Relaxed structures from a DFT study of a Ge dangling bond (backed by three Si) near the interface of SiO2 on relaxed Si0.75Ge0.25(001)

They can include metastable forms and reference structures, such as a clean host or a free molecule. Learned potentials proposed many of the starting structures, and made any amorphous part.

A reaction's end (FGe24H4O72Si112, net moment 1 μB), relaxed in HSE06:
213
Lattice="10.9898 0 0 0 10.9898 0 0.0872 0.6446 30.3031" pbc="T T T"
H 2.72 8.34 0.055
O 10.607 5.28 0.177
O 10.913 0.354 0.345
O 3.485 10.931 0.411
O 5.255 9.098 0.457
Ge 6.581 1.144 0.606
Ge 1.714 7.316 0.564
Si 4.686 4.733 0.722
Si 0.948 1.53 0.834
Si 6.576 6.271 0.76
Si 9.868 10.177 0.816
Si 9.488 4.385 0.935
Si 2.724 0.404 1.821
Si 5.76 8.225 1.754
Si 5.603 2.936 1.939
Si 2.87 5.707 1.912
Si 0.114 8.494 1.955
Si 8.225 0.194 2.098
Si 10.829 2.975 2.193
Si 8.203 5.679 2.305
Si 4.158 1.614 3.265
Si 1.449 4.333 3.28
Si 4.204 7.106 3.258
Si 6.937 9.659 3.298
Si 1.539 9.829 3.259
Si 9.69 7.159 3.353
Si 9.54 1.563 3.504
Si 6.927 4.162 3.491
Ge 5.504 0.119 4.615
Ge 0.071 0.144 4.686
Si 2.811 2.971 4.665
Ge 0.057 5.695 4.684
Ge 5.5 5.651 4.7
Si 2.861 8.464 4.66
Si 8.338 8.457 4.75
Si 8.277 2.911 4.9
Ge 6.871 1.489 6.146
Ge 1.449 1.586 6.079
Si 4.129 4.298 6.113
Si 9.684 4.321 6.137
Ge 6.947 7.044 6.095
Ge 1.461 7.099 6.077
Si 4.162 9.792 6.091
Si 9.682 9.796 6.132
Si 5.541 8.442 7.449
Si 2.817 0.174 7.461
Si 0.059 2.948 7.473
Si 5.5 2.928 7.477
Si 2.795 5.68 7.471
Si 8.313 5.668 7.492
Si 0.052 8.437 7.486
Si 8.315 11.145 7.497
Si 4.144 1.567 8.832
Si 9.669 1.573 8.816
Si 1.437 4.296 8.819
Si 6.933 4.271 8.81
Si 4.163 7.073 8.798
Si 9.653 7.068 8.83
Si 1.452 9.791 8.825
Si 6.931 9.777 8.815
Si 8.32 2.935 10.179
Si 2.809 2.953 10.184
Ge 11.011 5.644 10.189
Ge 5.524 5.662 10.166
Si 2.823 8.431 10.188
Si 8.284 8.438 10.178
Ge 0.055 11.169 10.201
Ge 5.546 11.166 10.193
Ge 1.459 1.603 11.619
Ge 6.958 1.588 11.61
Si 4.152 4.295 11.574
Si 9.645 4.269 11.598
Ge 1.443 7.03 11.582
Ge 6.914 7.065 11.586
Si 4.175 9.783 11.579
Si 9.634 9.78 11.551
Si 5.554 3.008 12.949
Si 8.285 5.65 12.933
Si 10.976 8.397 12.884
Si 2.865 11.174 12.945
Si 0.046 2.97 13.001
Si 2.791 5.608 12.978
Si 5.504 8.423 12.974
Si 8.338 11.152 12.961
Si 1.382 9.779 14.132
Si 4.259 1.597 14.285
Si 9.662 1.593 14.318
Si 6.881 4.401 14.347
Si 4.082 7.048 14.302
Si 9.657 6.983 14.272
Si 6.975 9.742 14.274
Si 1.443 4.273 14.419
Si 8.292 3.013 15.616
Si 2.642 8.417 15.555
Si 8.342 8.375 15.63
Ge 0.084 11.141 15.616
Ge 5.686 11.176 15.641
Si 2.827 2.827 15.723
Ge 0.061 5.725 15.796
Ge 5.472 5.809 15.774
Ge 3.754 10.148 16.684
Si 2.02 0.824 16.821
Si 10.121 9.344 16.828
Si 7.115 1.582 16.995
Si 0.873 7.699 16.959
Si 4.198 4.233 17.053
Si 6.898 7.244 17.122
Ge 9.757 4.127 17.161
H 10.767 3.061 17.607
O 8.342 0.967 17.921
O 7.55 6.111 18.079
H 3.947 9.747 18.137
Si 5.46 2.627 18.241
O 3.276 5.064 18.169
O 6.32 8.378 18.171
O 9.725 9.771 18.375
O 1.847 0.685 18.484
O 4.34 1.494 18.642
O 1.09 7.586 18.609
Si 8.73 5.398 18.913
Si 8.833 10.928 19.063
O 0.87 5.1 19.291
Si 2.909 1.507 19.393
O 2.25 2.958 19.377
Si 2.366 4.533 19.4
O 9.75 6.554 19.439
Si 6.458 9.044 19.641
O 6.045 3.158 19.652
Si 0.359 6.59 19.655
O 7.481 10.285 19.67
O 9.712 0.691 20.208
O 8.052 4.716 20.222
O 5.005 9.572 20.154
Si 6.6 4.206 20.725
O 2.966 4.926 20.834
O 6.981 7.974 20.751
O 3.17 1.065 20.911
O 5.527 5.405 20.855
O 3.787 7.385 20.887
O 0.743 6.894 21.186
Si 4.1 5.892 21.412
Si 4.197 8.865 21.376
Si 10.289 11.323 21.682
O 2.886 9.671 21.834
O 0.887 0.511 21.905
O 9.988 9.759 21.901
O 6.755 3.432 22.119
Si 2.462 11.218 22.09
Si 6.736 8.033 22.356
O 5.269 8.697 22.598
Si 0.424 6.646 22.747
O 9.514 1.189 22.801
O 4.016 5.845 23.018
O 6.851 6.549 22.952
O 10.11 7.502 23.107
O 7.831 8.937 23.097
O 10.919 5.162 23.158
Si 9.436 8.939 23.163
O 2.99 0.626 23.561
Si 6.366 3.078 23.64
O 1.738 7.003 23.627
O 5.024 2.208 23.741
Si 9.093 1.851 24.21
O 7.525 2.15 24.231
Si 3.081 6.336 24.246
O 9.917 3.199 24.41
Si 7.035 5.87 24.407
O 6.221 4.471 24.456
Si 10.031 4.787 24.465
Si 3.939 1.402 24.617
O 8.593 5.512 24.56
O 9.841 9.526 24.574
O 3.881 7.411 25.145
O 2.755 5.058 25.156
O 3.044 2.481 25.404
O 9.386 0.913 25.478
O 6.467 6.925 25.506
O 4.619 11.43 25.739
O 10.81 5.2 25.81
Si 10.043 10.486 25.814
O 0.648 10.63 26.017
Si 3.148 3.884 26.176
Si 5.111 7.526 26.198
O 5.221 9.069 26.671
O 4.588 4.102 26.871
H 6.943 1.908 26.973
Si 4.471 10.459 27.039
O 9.38 9.845 27.143
O 2.891 10.226 27.294
O 2.149 3.867 27.416
Si 10.561 5.11 27.394
Si 1.419 10.837 27.418
O 4.839 6.632 27.516
O 1.363 1.407 27.764
O 9.074 5.63 27.765
O 10.708 3.583 27.954
Si 5.12 5.112 28.011
O 6.682 4.757 28.147
O 0.662 6.109 28.074
Si 1.171 2.919 28.249
O 0.608 10.013 28.547
O 5.025 11.062 28.458
Si 10.043 9.528 28.578
Si 7.934 5.433 28.886
O 10.091 7.975 28.957
F 7.48 2.191 29.411
Si 0.298 6.965 29.4
O 4.416 4.958 29.463
O 7.383 6.827 29.557
O 9.237 10.293 29.744
O 1.542 2.983 29.813
O 8.53 4.505 30.086
Si 5.025 11.181 30.09

A reaction's end (FGe24H3O72Si112), relaxed in HSE06:
212
Lattice="10.9898 0 0 0 10.9898 0 0.0872 0.6446 30.3031" pbc="T T T"
H 2.722 8.338 0.049
O 10.615 5.268 0.167
O 10.919 0.357 0.337
O 3.485 10.93 0.406
O 5.256 9.098 0.451
Ge 6.582 1.15 0.585
Ge 1.716 7.315 0.56
Si 4.689 4.734 0.718
Si 0.951 1.534 0.832
Si 6.577 6.272 0.755
Si 9.874 10.18 0.806
Si 9.491 4.382 0.928
Si 5.762 8.227 1.748
Si 2.726 0.405 1.817
Si 5.606 2.936 1.931
Si 2.872 5.707 1.909
Si 0.116 8.496 1.949
Si 8.227 0.201 2.081
Si 10.829 2.975 2.192
Si 8.207 5.68 2.298
Si 4.162 1.614 3.259
Si 1.451 4.334 3.277
Si 4.208 7.106 3.253
Si 9.693 7.161 3.347
Si 6.941 9.665 3.288
Si 1.541 9.83 3.254
Si 9.54 1.562 3.498
Si 6.931 4.163 3.485
Ge 5.507 0.12 4.61
Ge 0.072 0.144 4.681
Si 2.815 2.972 4.659
Ge 0.059 5.697 4.68
Ge 5.503 5.652 4.694
Si 2.863 8.465 4.655
Si 8.34 8.461 4.741
Si 8.279 2.911 4.894
Ge 6.873 1.49 6.142
Ge 1.451 1.587 6.074
Si 4.131 4.299 6.108
Si 9.686 4.322 6.132
Ge 6.949 7.048 6.088
Ge 1.464 7.101 6.073
Si 4.165 9.793 6.086
Si 9.684 9.797 6.127
Si 5.543 8.444 7.444
Si 2.818 0.176 7.456
Si 0.06 2.949 7.468
Si 5.502 2.929 7.473
Si 2.797 5.68 7.467
Si 8.315 5.671 7.486
Si 0.055 8.438 7.482
Si 8.317 11.146 7.492
Si 4.146 1.568 8.828
Si 9.671 1.574 8.812
Si 1.439 4.297 8.815
Si 6.935 4.273 8.806
Si 4.165 7.074 8.794
Si 9.655 7.069 8.826
Si 1.454 9.793 8.82
Si 6.932 9.778 8.812
Si 8.322 2.937 10.175
Si 2.81 2.954 10.181
Ge 11.013 5.645 10.186
Ge 5.526 5.663 10.162
Si 2.825 8.432 10.184
Si 8.286 8.439 10.175
Ge 0.057 11.17 10.198
Ge 5.548 11.168 10.189
Si 9.635 9.782 11.548
Ge 1.46 1.604 11.616
Ge 6.959 1.59 11.607
Si 4.154 4.296 11.571
Si 9.646 4.271 11.596
Ge 1.444 7.032 11.578
Ge 6.916 7.067 11.583
Si 4.177 9.784 11.576
Si 5.556 3.01 12.946
Si 8.286 5.652 12.931
Si 10.977 8.398 12.881
Si 2.867 11.175 12.943
Si 0.047 2.972 12.999
Si 2.792 5.61 12.975
Si 5.506 8.425 12.972
Si 8.339 11.154 12.958
Si 1.383 9.78 14.129
Si 4.261 1.598 14.282
Si 9.662 1.595 14.316
Si 6.882 4.404 14.345
Si 4.083 7.05 14.301
Si 9.658 6.986 14.271
Si 6.977 9.744 14.273
Si 1.444 4.276 14.416
Si 8.292 3.016 15.615
Si 2.643 8.419 15.555
Si 8.342 8.378 15.63
Ge 0.085 11.143 15.613
Ge 5.687 11.178 15.64
Si 2.828 2.828 15.72
Ge 0.062 5.728 15.794
Ge 5.474 5.811 15.772
Ge 3.755 10.151 16.683
Si 2.02 0.827 16.819
Si 10.121 9.347 16.828
Si 7.114 1.586 16.996
Si 4.199 4.234 17.05
Si 0.873 7.703 16.96
Si 6.898 7.247 17.123
Ge 9.758 4.13 17.159
H 10.766 3.063 17.605
O 8.345 0.974 17.921
O 7.549 6.112 18.078
H 3.948 9.75 18.135
Si 5.458 2.629 18.244
O 3.274 5.068 18.162
O 6.322 8.379 18.174
O 9.727 9.778 18.374
O 1.846 0.688 18.482
O 4.34 1.494 18.648
O 1.089 7.589 18.61
Si 8.73 5.4 18.912
Si 8.834 10.935 19.063
O 0.87 5.102 19.286
Si 2.906 1.509 19.393
O 2.25 2.962 19.369
Si 2.366 4.537 19.393
O 9.749 6.557 19.438
Si 6.459 9.051 19.643
O 6.041 3.163 19.654
Si 0.358 6.591 19.654
O 7.48 10.293 19.668
O 9.711 0.696 20.211
O 8.052 4.717 20.221
O 5.006 9.578 20.156
Si 6.601 4.208 20.727
O 2.97 4.929 20.826
O 6.985 7.987 20.757
O 3.155 1.07 20.913
O 5.531 5.408 20.862
O 3.79 7.389 20.884
O 0.742 6.888 21.187
Si 4.1 5.896 21.409
Si 4.196 8.87 21.375
Si 10.28 11.325 21.688
O 2.882 9.674 21.831
O 0.877 0.511 21.922
O 9.979 9.759 21.897
O 6.761 3.431 22.12
Si 2.455 11.219 22.094
Si 6.735 8.043 22.362
O 5.267 8.703 22.599
Si 0.414 6.639 22.745
O 9.493 1.187 22.803
O 4.006 5.849 23.014
O 6.853 6.557 22.953
O 10.094 7.493 23.093
O 7.828 8.945 23.111
O 10.909 5.154 23.155
Si 9.434 8.937 23.161
O 2.99 0.622 23.563
Si 6.359 3.085 23.639
O 1.724 6.998 23.632
O 5.019 2.21 23.731
Si 9.08 1.848 24.217
Si 3.073 6.337 24.244
O 7.516 2.17 24.254
O 9.922 3.186 24.421
O 6.2 4.481 24.448
Si 7.029 5.872 24.406
Si 10.026 4.777 24.465
Si 3.941 1.403 24.615
O 8.583 5.493 24.559
O 9.869 9.517 24.567
O 3.876 7.413 25.142
O 2.754 5.057 25.155
O 3.043 2.48 25.403
O 9.357 0.895 25.477
O 6.464 6.928 25.505
O 4.633 11.439 25.737
O 10.807 5.201 25.805
Si 10.042 10.48 25.809
O 0.643 10.654 26.015
Si 3.15 3.883 26.174
Si 5.106 7.527 26.194
O 5.217 9.07 26.666
O 4.591 4.099 26.866
Si 4.473 10.464 27.032
O 9.384 9.826 27.135
O 2.892 10.237 27.278
O 2.154 3.87 27.416
Si 10.564 5.114 27.389
Si 1.419 10.845 27.414
O 4.833 6.63 27.511
O 1.367 1.411 27.776
O 9.078 5.633 27.762
O 10.712 3.588 27.954
Si 5.122 5.112 28.004
O 6.686 4.761 28.134
O 0.665 6.115 28.065
Si 1.175 2.926 28.252
O 0.613 10.008 28.537
O 5.027 11.064 28.452
Si 10.048 9.524 28.573
Si 7.936 5.433 28.88
O 10.093 7.974 28.965
F 7.444 2.194 29.37
Si 0.302 6.962 29.397
O 4.422 4.957 29.458
O 7.384 6.825 29.552
O 9.243 10.299 29.733
O 1.545 2.995 29.816
O 8.53 4.502 30.08
Si 5.025 11.182 30.085
